Computed values

r2SCAN+rVV10 run on Ba3N (barium nitride) [No. 193], (21-30)-oriented surface, top layer Ba, then Ba, Ba and 2 N finished: outward relaxation of surface Ba atoms relative to the slab center = -0.07 Å
r²SCAN run on (001)-oriented Fe3Cu2Sr4O8Se2 surface [No. 139], top layer half a layer of Cu, then Se finished: outward relaxation of surface Cu atoms relative to the slab center = -0.73 Å
r2SCAN+rVV10 run on In2SnTe (indium tin telluride) [No. 122], (110)-oriented surface, top layer In, then SnTe finished: outward relaxation of surface In atoms relative to the slab center = -0.62 Å
r²SCAN run on (110)-oriented half-Heusler PdYSb surface [No. 216], top layer PdYSb, then PdYSb finished: outward relaxation of surface Y atoms relative to the slab center = -0.07 Å, outward relaxation of surface Pd atoms relative to the slab center = -0.17 Å, outward relaxation of surface Sb atoms relative to the slab center = 0.09 Å
r²SCAN run on In2Cr3O8 (indium chromium oxide) [No. 12], (100)-oriented surface, top layer In, then 2 O finished: outward relaxation of surface In atoms relative to the slab center = -0.72 Å
r²SCAN run on (110)-oriented molybdenum trioxide surface [No. 33], top layer 2 O, then Mo2O3 finished: outward relaxation of surface O atoms relative to the slab center = 0.16 Å
r2SCAN+rVV10 run on (100)-oriented ZrTeSeS surface [No. 11], top layer Se, then S finished: outward relaxation of surface Se atoms relative to the slab center = 0.15 Å
r²SCAN run on PrRhSi2 (praseodymium rhodium silicide) [No. 63], (110)-oriented surface, top layer Pr, then Si finished: outward relaxation of surface Pr atoms relative to the slab center = -0.20 Å
r2SCAN+rVV10 run on BaGaAlTe4 (barium gallium aluminum telluride) [No. 125], (100)-oriented surface, top layer 2 Te, then BaGaAl finished: outward relaxation of surface Te atoms relative to the slab center = 0.05 Å
r2SCAN+rVV10 run on BaMg2Bi2 [I4/mmm], (001) surface, ending in half a plane of Ba over Bi finished: outward relaxation of surface Ba atoms relative to the slab center = -0.81 Å
r2SCAN+U run on Sr2GaWO6 [P21/c], (100) surface, ending in half a plane of Ga over O finished: outward relaxation of surface Ga atoms relative to the slab center = 0.04 Å
r2SCAN+U run on (11-1)-oriented VNaSi2O6 surface [No. 15], top layer NaO, then Si finished: outward relaxation of surface Na atoms relative to the slab center = 0.17 Å, outward relaxation of surface O atoms relative to the slab center = -0.07 Å
r²SCAN run on Nd2Ni2In [P4/mbm], (100) surface, ending in half a plane of In over Ni finished: outward relaxation of surface In atoms relative to the slab center = -0.22 Å
r²SCAN run on Ba2ZrTiO6 (barium zirconium titanium oxide) [No. 225], (210)-oriented surface, top layer half a layer of Ba2O2, then ZrTiO4 finished: outward relaxation of surface Ba atoms relative to the slab center = -0.13 Å, outward relaxation of surface O atoms relative to the slab center = -0.02 Å
r²SCAN run on MgNbRu2 intermetallic [No. 123], (101)-oriented surface, top layer half a layer of Mg, then Ru finished: outward relaxation of surface Mg atoms relative to the slab center = -0.07 Å
r²SCAN run on La3CuO6 (lanthanum copper oxide) [No. 10], (001)-oriented surface, top layer half a layer of LaO2, then La finished: outward relaxation of surface O atoms relative to the slab center = -0.15 Å, outward relaxation of surface La atoms relative to the slab center = -0.28 Å
r²SCAN run on Fe3Ge2 (iron germanide) [No. 166], (10-11)-oriented surface, top layer FeGe, then Ge finished: outward relaxation of surface Fe atoms relative to the slab center = -0.06 Å, outward relaxation of surface Ge atoms relative to the slab center = 0.14 Å
r²SCAN run on (11-20)-oriented NaCs2C6N9 surface [No. 176], top layer N, then N, 4 C (out of C4N4), 4 N (out of C4N4) and N finished: outward relaxation of surface N atoms relative to the slab center = 0.35 Å
r²SCAN run on ThAl3 intermetallic [No. 194], (10-10)-oriented surface, top layer Th, then Al finished: outward relaxation of surface Th atoms relative to the slab center = -0.28 Å
r2SCAN+rVV10 run on Sr3Al2Bi4 [C2/c], (10-1) surface, ending in AlBi over Sr finished: outward relaxation of surface Bi atoms relative to the slab center = -0.24 Å, outward relaxation of surface Al atoms relative to the slab center = -1.42 Å
r²SCAN run on ZrMnIr intermetallic [No. 74], (101)-oriented surface, top layer half a layer of Mn, then Zr finished: outward relaxation of surface Mn atoms relative to the slab center = 0.05 Å
r²SCAN run on SrAu3Al2 intermetallic [No. 62], (001)-oriented surface, top layer Sr (out of SrAu), then Au (out of SrAu) and 2 Al finished: outward relaxation of surface Sr atoms relative to the slab center = -0.27 Å
r2SCAN+rVV10 run on BaZnAl intermetallic [No. 63], (010)-oriented surface, top layer Ba, then Zn finished: outward relaxation of surface Ba atoms relative to the slab center = -0.02 Å
r²SCAN run on Zr2Rh intermetallic [No. 140], (211)-oriented surface, top layer Rh, then Zr finished: outward relaxation of surface Rh atoms relative to the slab center = -0.12 Å